Calculated properties

AM05 gives the (110) surface of CuBiSF2 (Cmcm) (7.3 Å film) an ionization energy of 5.58 eV. r2SCAN gives a (100) film of CrP (thickness ≈ 9 Å, V substituted for the outermost Cr) (remark: doubtful) a density of states within about 0.2 eV of the Fermi energy of 0.404 states/eV per atom, a near-EF spin polarization of 12.38 % and a largest on-site spin moment of 1.765 Bohr magnetons. HSE06 gives Zn₄Ag₃MgBa₂ (P4̄m2) a density of states within about 0.4 eV of the Fermi energy of 0.500 states/eV per atom. PBEsol predicts that NaLiTe (Pnma) has a theoretical E_gap of 2.33 eV. SevenNet-0 (machine-learned potential) gives InAlPt₂Pd₄ (I4/mmm) a Hill-averaged shear modulus GH of 46.26 GPa, a modulus of elasticity (Hill average) of 127.7 GPa, a maximum zone-centre vibrational frequency of the computational cell of 188.3 cm^-1, an enthalpy of mixing ΔH_mix from the Fm3̄m end members Pd₆AlIn and Pt₆AlIn of -20.70 meV/atom, a Voigt-Reuss-Hill Poisson ratio ν_VRH of 0.380 and a polycrystalline longitudinal elastic wave velocity vl of 4.357 km/s. EV93 predicts that a rhenium substitutional on molybdenum (Re_{Mo}) (next to 4 S and 2 Te) in a sheet of ordered MoS₁.₅Te₀.₅ (substituted fraction x = 1/12) (remark: doubtful) has a vacuum work function of 4.22 eV. PET-MAD-S 1.6 (machine-learned potential) gives Ba5Mg (P4/mmm) a Hill-averaged shear modulus GH of 6.58 GPa, a modulus of elasticity (Hill average) of 15.67 GPa, a stiffness matrix element C11 of 17.88 GPa, a stiffness matrix element C12 of 2.65 GPa, a stiffness matrix element C13 of 5.78 GPa and a stiffness matrix element C33 of 12.08 GPa. HSE06 gives Al₃InBAs₅ (R3m) a theoretical minimum direct band gap of 0.275 eV.